reaction Ru(dmbd)(CO)3* → Ru(CO)3* + dmbd* on Ru(10-15) precovered with 1.2 dmbd per nm², 1.69 nm² cell, dmbd: 2,3-dimethylbutadiene | optB88-vdW//rev-vdW-DF2 (remark: the same calculation in rev-vdW-DF2 missed its lab check on clean surfaces' barriers; the clean surface was searched harder than the layer) | energy of the transition state less that on the clean surface, both relative to the gas: 0.33 eV